Simulation summary

Na<sub>8</sub>Ca in I4/mmm, #139
functional: DFT-r2SCAN
volume: 38.1 Å³ per atom

lanthanum monoxide in P3m1, #156
functional: DFT-r2SCAN
volume: 17.4 Å³ per atom

Ti6N7 in Cm
functional: DFT-r2SCAN
volume: 10.0 Å³ per atom

Al<sub>3</sub>VO<sub>6</sub> in Pc, #7
functional: r2SCAN+U
volume: 8.9 Å³ per atom

Ti<sub>2</sub>OsAl in Pmma, #51
functional: DFT-r2SCAN
volume: 15.2 Å³ per atom

rhombohedral perovskite BiAlO<sub>3</sub>
functional: DFT-r2SCAN
volume: 11.1 Å³ per atom

Zr<sub>8</sub>Ni<sub>9</sub>Sn<sub>8</sub> in F-43m, #216
functional: DFT-r2SCAN
volume: 18.5 Å³ per atom

W2MoTe6 in Cm
functional: r2SCAN+rVV10
volume: 25.9 Å³ per atom

HfTaN2 in Pbcm
functional: DFT-r2SCAN
volume: 11.1 Å³ per atom

ZnNb<sub>4</sub>S<sub>8</sub> in P6<sub>3</sub>/mmc, #194
functional: DFT-r2SCAN
volume: 18.6 Å³ per atom

Sc<sub>2</sub>Hf<sub>3</sub>Ir<sub>3</sub>Cu<sub>2</sub>Sn<sub>2</sub>Sb<sub>3</sub> in R3m, #160
functional: DFT-r2SCAN
volume: 20.5 Å³ per atom

KY<sub>2</sub>ThSb<sub>2</sub>Te<sub>2</sub> in P6<sub>3</sub>/mmc, #194
functional: r2SCAN+rVV10
volume: 32.8 Å³ per atom

Pd<sub>3</sub>PtGa<sub>4</sub> in R3, #146
functional: DFT-r2SCAN
volume: 14.8 Å³ per atom

barium zinc orthosilicate in P6<sub>3</sub>, #173
functional: DFT-r2SCAN
volume: 14.9 Å³ per atom

Li<sub>2</sub>In<sub>3</sub>GaAs<sub>2</sub>Te<sub>2</sub>Se<sub>2</sub> in P-4m2, #115
functional: r2SCAN+rVV10
volume: 27.6 Å³ per atom

Sm<sub>2</sub>Mg<sub>2</sub>NiCuBi<sub>4</sub> in Pmm2, #25
functional: HSE06+D3
volume: 24.2 Å³ per atom